Calculated properties

At the r²SCAN+rVV10 level, In4Te2S (P2/m) shows a lattice thermal conductivity in its best direction at 300 K by the Boltzmann equation in r2SCAN of 0.57 W/(m K).
At the DFT-r2SCAN level, FeH6LiY (F-43m, cubic) (temperature: 300) shows a lattice thermal conductivity in its best direction at 300 K by the Boltzmann equation in r2SCAN of 4.15 W/(m K), a mean lattice thermal conductivity with one isotope of each element at 300 K by the Boltzmann equation in r2SCAN of 4.17 W/(m K), a share of the heat-carrying phonons' scattering that is by four-phonon collisions at 300 K by the Boltzmann equation in r2SCAN of 19.0 %, a free path beyond which half of the heat is carried at 300 K by the Boltzmann equation in r2SCAN of 21.3 nm, a lattice thermal conductivity along a at 300 K by the Boltzmann equation in r2SCAN of 4.15 W/(m K) and a lattice thermal conductivity along b at 300 K by the Boltzmann equation in r2SCAN of 4.15 W/(m K).